Task: estimate the r2SCAN result for tetragonal MnZn2As2 in P-4m2.
Answer: crystallographic density D_x 5.48 g/cm^3, E_hull (compound itself excluded from the hull) 55 meV atom⁻¹ and cohesive energy E_c 2.62 eV per atom

Task: estimate the r2SCAN result for rhombohedral Na4SrP2 in R-3m.
Answer: crystallographic density D_x 2.41 g/cm^3, E_hull (compound itself excluded from the hull) 41 meV atom⁻¹ and cohesive energy E_c 2.49 eV per atom

Q: What does r²SCAN+U give for trigonal GdGaWO6 in P321?
A: The crystallographic density D_x is 7.75 g/cm^3 and the E_hull (compound itself excluded from the hull) is 64 meV atom⁻¹.

Task: estimate the r2SCAN result for cubic K2MgC4 in Pn-3m.
Answer: crystallographic density D_x 1.73 g/cm^3 and cohesive energy E_c 4.63 eV per atom

Task: estimate the r2SCAN result for Sn2GeSi in I-42d.
Answer: crystallographic density D_x 5.02 g/cm^3, E_hull (compound itself excluded from the hull) 91 meV atom⁻¹ and cohesive energy E_c 3.68 eV per atom

Q: What does r2SCAN give for Na9Ir2O9 in P-1?
A: The crystallographic density D_x is 4.53 g/cm^3 and the cohesive energy E_c is 3.81 eV per atom.

Task: estimate the r2SCAN result for monoclinic Cr3VO7(OH) in Pm.
Answer: crystallographic density D_x 4.75 g/cm^3, E_hull (compound itself excluded from the hull) 39 meV atom⁻¹, cohesive energy E_c 5.31 eV per atom and density of states at the Fermi level 0.15 per eV per atom

Q: What does r2SCAN give for tetragonal RhIrBe2 in I4/mmm?
A: The crystallographic density D_x is 12.17 g/cm^3, the E_hull (compound itself excluded from the hull) is -3 meV atom⁻¹, the cohesive energy E_c is 5.65 eV per atom and the density of states at the Fermi level is 0.61 per eV per atom.